[ωB97M-V//ωB97X-D3(BJ)] gas-phase dipolar dissociation e⁻ + HfF4(AsH3) → HfF4⁻ + AsH3⁺ + e⁻ (remark: not checked against measurements): thermochemical threshold energy at 0 K = 9.64 eV
[CCSD(T)//ωB97X-D3(BJ)] gas-phase DEA pathway of GeH(CF3) with GeH⁻ as the ionic fragment and CF3 as the neutral fragment (remark: not checked against measurements): thermochemical threshold energy at 0 K = 1.55 eV
[PBE0-D3(BJ)//ωB97X-D3(BJ)] the gas-phase dissociative electron attachment e⁻ + PMe2(OSiMe3) → PMe2⁻ + OSiMe3 (remark: not checked against measurements): thermochemical threshold energy at 0 K = 3.63 eV
[r2SCAN-D4//ωB97X-D3(BJ)] gas-phase dissociative ionization e⁻ + Al(MeCp)Me2 → AlMe2 + MeCp⁺ + 2 e⁻ (remark: not checked against measurements; a ground state's spin is unsure): thermochemical threshold energy at 0 K = 11.00 eV
[r2SCAN-D4//ωB97X-D3(BJ)] the gas-phase dissociative ionization e⁻ + CoCl(CO) → Co(CO) + Cl⁺ + 2 e⁻ (remark: not checked against measurements): thermochemical threshold energy at 0 K = 17.72 eV
[r2SCAN-D4//ωB97X-D3(BJ)] the gas-phase dissociative ionization e⁻ + RuFCl → RuCl⁺ + F + 2 e⁻ (remark: not checked against measurements): thermochemical threshold energy at 0 K = 13.18 eV
[ωB97M-V//ωB97X-D3(BJ)] gas-phase ion-pair formation e⁻ + Pd(allyl)(OH) → Pd(allyl)⁺ + OH⁻ + e⁻ (remark: not checked against measurements): thermochemical threshold energy at 0 K = 7.85 eV
[PBE0-D3(BJ)//ωB97X-D3(BJ)] the gas-phase dissociative ionization e⁻ + CH2Br → CH2⁺ + Br + 2 e⁻ (remark: not checked against measurements): thermochemical threshold energy at 0 K = 13.94 eV
[ωB97M-V//ωB97X-D3(BJ)] dissociative electron capture by Al(O2CH)3 in the gas phase giving Al(O2CH)2 + O2CH⁻ (remark: not checked against measurements): thermochemical threshold energy at 0 K = 2.68 eV
[ωB97M-V//ωB97X-D3(BJ)] gas-phase EI fragmentation SiHFClI + e⁻ → [SiHClI]⁺ + F + 2e⁻ (remark: not checked against measurements): thermochemical threshold energy at 0 K = 13.99 eV
[B2GP-PLYP-D3(BJ)//ωB97X-D3(BJ)] dissociation of an isolated YOF molecule into YF and O⁻ upon capture of a free electron (remark: not checked against measurements): thermochemical threshold energy at 0 K = 4.77 eV
[r2SCAN-D4//ωB97X-D3(BJ)] SnF2(OH) + F⁺ + 2e⁻ channel in the electron ionization of gas-phase SnF3(OH) (remark: not checked against measurements): thermochemical threshold energy at 0 K = 22.05 eV